Calculated properties

We ran ωB97X-D3(BJ) on the transition state for conversion of TaF5 and HCl into TaClF4 and HF by homogeneous vapor-phase protonolysis (on the singlet surface) and found that its magnitude of the imaginary wavenumber is 624 cm^-1 and its net Hirshfeld charge on the first reactant moiety is -0.06 e.
When the transition state for the gas-phase abstraction reaction Ga(CH3)3 + Cl → Ga(CH2)(CH3)2 + HCl (via the spin-doublet route) is calculated with ωB97X-D3(BJ), the magnitude of the imaginary wavenumber is 134 cm^-1, the Ga–Cl distance for the extra bond between the two reactants is 2.76 Å, the Ga–Cl Mayer BO (additional inter-reactant bond) is 0.27, the net Hirshfeld charge on the first reactant moiety is 0.14 e and the net spin population on the first reactant fragment is 0.79.
We ran ωB97X-D3(BJ) on the gas-phase silylation TS for Ga(C2H5)3 + Si2H6 → Ga(C2H5)2(SiH3) + SiH3CH2CH3 (on the singlet surface) and found that its magnitude of the imaginary wavenumber is 235 cm^-1, its Ga–Si distance for the extra bond between the two reactants is 2.46 Å, its Ga–Si Mayer BO (additional inter-reactant bond) is 0.40 and its net Hirshfeld charge on the first reactant moiety is 0.03 e.
When the transition state of the gas-phase abstraction ScBr3 + SiH3 → ScBr2 + SiH3Br (doublet path) is calculated with ωB97X-D3(BJ), the magnitude of the imaginary wavenumber is 214 cm^-1, the Sc–Si distance for the extra bond between the two reactants is 2.60 Å, the Sc–Si Mayer BO (additional inter-reactant bond) is 0.58, the Sc–H distance for the extra bond between the two reactants is 2.30 Å, the Sc–H Mayer BO (additional inter-reactant bond) is 0.19 and the net Hirshfeld charge on the first reactant moiety is -0.17 e.
We ran ωB97X-D3(BJ) on the gas-phase silylation TS for NbCl5 + SiH2Cl2 → Nb(SiHCl2)Cl4 + HCl (on the singlet surface) and found that its magnitude of the imaginary wavenumber is 335 cm^-1, its Nb–H distance for the extra bond between the two reactants is 2.09 Å, its Nb–H Mayer BO (additional inter-reactant bond) is 0.14, its Nb–Cl distance for the extra bond between the two reactants is 2.95 Å, its Nb–Cl Mayer BO (additional inter-reactant bond) is 0.27 and its net Hirshfeld charge on the first reactant moiety is -0.08 e.
When the gas-phase silylation TS for SiCl(CH3)3 + Si2H6 → CH3SiCl(CH3)SiH3 + SiH3CH3 (on the singlet surface) is calculated with ωB97X-D3(BJ), the magnitude of the imaginary wavenumber is 310 cm^-1, the bond length d_Si–Si of the additional intermolecular bond between the reactants is 2.48 Å, the Si-Si Mayer index, additional bond between the reaction partners is 0.48, the Cl–Si distance for the extra bond between the two reactants is 2.85 Å, the Cl–Si Mayer BO (additional inter-reactant bond) is 0.15 and the net Hirshfeld charge on the first reactant moiety is -0.09 e.
When the transition state of the gas-phase oxidative addition Ir(MeCp) + H2O → IrH(MeCp)(OH) (on the singlet surface) is calculated with ωB97X-D3(BJ), the magnitude of the imaginary wavenumber is 1148 cm^-1 and the net Hirshfeld charge on the first reactant moiety is 0.01 e.
We ran ωB97X-D3(BJ) on the transition state of the gas-phase protolysis MoH2Cp2 + CH3OH → MoH(CH3O)Cp2 + H2 (on the singlet surface) and found that its magnitude of the imaginary wavenumber is 1397 cm^-1, its Mo–H distance for the extra bond between the two reactants is 2.43 Å, its Mo–H Mayer BO (additional inter-reactant bond) is 0.14 and its net Hirshfeld charge on the first reactant moiety is 0.27 e.
We ran ωB97X-D3(BJ) on the transition state of the gas-phase reaction Mo(CO)5 + C6H5OH → MoH(OC6H5)(CO)5 (singlet path; second reactant: a molecular model of a phenolic hydroxyl; surface modeled: an oxidised carbon mask, or a resist) and found that its magnitude of the imaginary wavenumber is 1142 cm^-1, its C–H distance for the extra bond between the two reactants is 1.66 Å, its C–H Mayer BO (additional inter-reactant bond) is 0.22 and its net Hirshfeld charge on the first reactant moiety is 0.25 e.
When the transition state for the gas-phase ligand-exchange reaction MoOCl4 + SiH2I2 → MoOCl3I + SiH2ClI (on the singlet surface) is calculated with ωB97X-D3(BJ), the magnitude of the imaginary wavenumber is 119 cm^-1 and the net Hirshfeld charge on the first reactant moiety is -0.01 e.
When the gas-phase silylation TS for AlH(CH3)2 + Si2H6 → AlH(SiH3)(CH3) + SiH3CH3 (on the singlet surface) is calculated with ωB97X-D3(BJ), the magnitude of the imaginary wavenumber is 350 cm^-1, the Al–Si distance for the extra bond between the two reactants is 2.60 Å, the Al–Si Mayer BO (additional inter-reactant bond) is 0.34 and the net Hirshfeld charge on the first reactant moiety is -0.01 e.
We ran ωB97X-D3(BJ) on the transition state for the gas-phase ligand-exchange reaction Rh(CH2CHCH2)(CO)2 + AlH3 → RhH(CO)2 + AlH2(CH2CHCH2) (singlet channel, step 1 out of 2) and found that its magnitude of the imaginary wavenumber is 104 cm^-1, its Rh–Al distance for the extra bond between the two reactants is 2.46 Å, its Rh–Al Mayer BO (additional inter-reactant bond) is 0.53 and its net Hirshfeld charge on the first reactant moiety is 0.14 e.
We ran ωB97X-D3(BJ) on the gas-phase silylation TS for MoO2Br2 + SiH2Cl2 → MoO2(SiHCl2)Br + HBr (on the singlet surface) and found that its magnitude of the imaginary wavenumber is 453 cm^-1, its Mo–H distance for the extra bond between the two reactants is 2.09 Å, its Mo–H Mayer BO (additional inter-reactant bond) is 0.16 and its net Hirshfeld charge on the first reactant moiety is -0.04 e.
We ran ωB97X-D3(BJ) on the transition state of the gas-phase reaction Ru(C6H6) + C6H5OH → RuH(OC6H5)(C6H6) (triplet path; second reactant: a molecular model of a phenolic hydroxyl; surface modeled: an oxidised carbon mask, or a resist) (remark: another of the model's groups binds in the highest saddle, which may lie too low) and found that its magnitude of the imaginary wavenumber is 1011 cm^-1, its Ru–C distance for the extra bond between the two reactants is 2.30 Å, its net Hirshfeld charge on the first reactant moiety is 0.25 e and its net spin population on the first reactant fragment is 1.32.
When the transition state of the gas-phase abstraction MoCl5 + H → MoCl4 + HCl (triplet path) is calculated with ωB97X-D3(BJ), the magnitude of the imaginary wavenumber is 467 cm^-1, the net Hirshfeld charge on the first reactant moiety is -0.03 e and the net spin population on the first reactant fragment is 1.17.
We ran ωB97X-D3(BJ) on the TS of SiCl3(CH2CH2CH3) + Si(OH)(NH2)3 → Si(NH2)3(OSiCl2(CH2CH2CH3)) + HCl (gas phase) (singlet path; second reactant: a molecular model of a silanol on nitride; surface modeled: silicon nitride) and found that its magnitude of the imaginary wavenumber is 166 cm^-1 and its net Hirshfeld charge on the first reactant moiety is -0.25 e.
We ran ωB97X-D3(BJ) on the transition state of the gas-phase reaction HfCl4 + Si(OCH3)(OSiH3)3 → Hf(CH3O)Cl3 + SiCl(OSiH3)3 (singlet path; second reactant: a molecular model of a methoxy group; surface modeled: silica) (remark: another of the model's groups binds in the highest saddle, which may lie too low) and found that its magnitude of the imaginary wavenumber is 92 cm^-1, its Hf–O distance for the extra bond between the two reactants is 2.27 Å, its Hf–O Mayer BO (additional inter-reactant bond) is 0.35 and its net Hirshfeld charge on the first reactant moiety is -0.10 e.
When the TS for the gas-phase reaction of HN(CH3)2 with cyclo[CH2SiH2CH2SiH2] to give CH3N(CH3)SiH2CH2SiH2CH3 (singlet path; second reactant: a molecular model of a carbosilane ring of two Si; surface modeled: a low-k organosilicate) is calculated with ωB97X-D3(BJ), the magnitude of the imaginary wavenumber is 306 cm^-1 and the net Hirshfeld charge on the first reactant moiety is 0.35 e.
When the transition state of the gas-phase reaction WCl5 + C6H5OH → W(OC6H5)Cl4 + HCl (doublet path; second reactant: a molecular model of a phenolic hydroxyl; surface modeled: an oxidised carbon mask, or a resist) is calculated with ωB97X-D3(BJ), the magnitude of the imaginary wavenumber is 851 cm^-1, the net Hirshfeld charge on the first reactant moiety is -0.08 e and the net spin population on the first reactant fragment is 1.00.
We ran ωB97X-D3(BJ) on the gas-phase transition state leading from Al(CH3)3 + HOSiH2OSiH2OH to Al(OSiH2OSiH2OH)(CH3)2 + CH4 (singlet path; second reactant: a molecular model of a pair of neighbouring silanols; surface modeled: silica) and found that its magnitude of the imaginary wavenumber is 809 cm^-1 and its net Hirshfeld charge on the first reactant moiety is -0.11 e.
We ran ωB97X-D3(BJ) on the transition state of the gas-phase reaction Ru(chd)(CO)2 + Si(OH)2(OSiH3)2 → RuH(OSi(OH)(OSiH3)2)(chd)(CO)2 (singlet path; second reactant: a molecular model of a geminal silanol; surface modeled: silica; chd: 1,3-cyclohexadiene) and found that its magnitude of the imaginary wavenumber is 1195 cm^-1 and its net Hirshfeld charge on the first reactant moiety is 0.30 e.
When the transition state of the gas-phase abstraction TiI4 + CH3 → TiI3 + CH3I (doublet path) is calculated with ωB97X-D3(BJ), the magnitude of the imaginary wavenumber is 472 cm^-1, the Ti–C distance for the extra bond between the two reactants is 2.36 Å, the Ti–C Mayer BO (additional inter-reactant bond) is 0.58, the net Hirshfeld charge on the first reactant moiety is -0.08 e and the net spin population on the first reactant fragment is 0.84.
We ran ωB97X-D3(BJ) on the transition state for the gas-phase ligand-exchange reaction RuF5 + AlH3 → RuHF4 + AlH2F (quartet path) and found that its magnitude of the imaginary wavenumber is 47 cm^-1, its net Hirshfeld charge on the first reactant moiety is 0.25 e and its net spin population on the first reactant fragment is 2.98.
When the transition state of the gas-phase reaction Si(CH3)2(N(CH3)2)2 + cyclo[CH2SiH2CH2SiH2] → Si(CH3)2(N(CH3)2)(CH2SiH2CH2SiH2N(CH3)2) (singlet path; second reactant: a molecular model of a carbosilane ring of two Si; surface modeled: a low-k organosilicate) is calculated with ωB97X-D3(BJ), the magnitude of the imaginary wavenumber is 144 cm^-1 and the net Hirshfeld charge on the first reactant moiety is 0.23 e.
We ran ωB97X-D3(BJ) on the TS for gas-phase activation of NH3 by Co(CO)3 via oxidative addition to form CoH(NH2)(CO)3 (via the spin-doublet route) and found that its magnitude of the imaginary wavenumber is 988 cm^-1, its net Hirshfeld charge on the first reactant moiety is 0.07 e and its net spin population on the first reactant fragment is 0.93.
We ran ωB97X-D3(BJ) on the transition state of the gas-phase reaction HfCp2Cl2 + SiH(OSiH3)3 → Hf(Si(OSiH3)3)Cp2Cl + HCl (singlet path; second reactant: a molecular model of a hydride; surface modeled: silica) and found that its magnitude of the imaginary wavenumber is 664 cm^-1, its Hf–H distance for the extra bond between the two reactants is 2.24 Å, its Hf–H Mayer BO (additional inter-reactant bond) is 0.17 and its net Hirshfeld charge on the first reactant moiety is 0.18 e.
We ran ωB97X-D3(BJ) on the transition state for conversion of AlH(CH3)2 and H2O2 into Al(CH3)2(OOH) and H2 by homogeneous vapor-phase protonolysis (on the singlet surface) and found that its magnitude of the imaginary wavenumber is 1099 cm^-1, its Al–H distance for the extra bond between the two reactants is 1.83 Å, its Al–H Mayer BO (additional inter-reactant bond) is 0.19 and its net Hirshfeld charge on the first reactant moiety is 0.02 e.
We ran ωB97X-V on the transition state of the gas-phase addition WOF4 + NH3 → W(NH2)(OH)F4 (singlet path) and found that its magnitude of the imaginary wavenumber is 972 cm^-1 and its net Hirshfeld charge on the first reactant moiety is -0.06 e.
When the transition state for the gas-phase abstraction reaction SiH3I + H → SiH3 + HI (via the spin-doublet route) is calculated with ωB97X-D3(BJ), the magnitude of the imaginary wavenumber is 188 cm^-1, the net Hirshfeld charge on the first reactant moiety is -0.01 e and the net spin population on the first reactant fragment is 0.63.
We ran ωB97X-D3(BJ) on the TS of SiCl(CH3)3 + Si(OH)(NH2)3 → Si(CH3)3(OSi(NH2)3) + HCl (gas phase) (singlet path; second reactant: a molecular model of a silanol on nitride; surface modeled: silicon nitride) and found that its magnitude of the imaginary wavenumber is 136 cm^-1 and its net Hirshfeld charge on the first reactant moiety is -0.22 e.
We ran ωB97X-D3(BJ) on the transition state of the gas-phase oxidative addition Ir(acac)(cod) + Si2H6 → Ir(SiH3)2(acac)(cod) (singlet path; acac: acetylacetonate, cod: 1,5-cyclooctadiene) and found that its magnitude of the imaginary wavenumber is 137 cm^-1 and its net Hirshfeld charge on the first reactant moiety is 0.12 e.
We ran ωB97X-D3(BJ) on the first-order saddle point along the gas-phase abstraction path from WF6 + SiH3 to WF5 + SiH3F (via the spin-doublet route) and found that its magnitude of the imaginary wavenumber is 185 cm^-1, its W–Si distance for the extra bond between the two reactants is 3.41 Å, its W–Si Mayer BO (additional inter-reactant bond) is 0.19, its net Hirshfeld charge on the first reactant moiety is -0.06 e and its net spin population on the first reactant fragment is 0.25.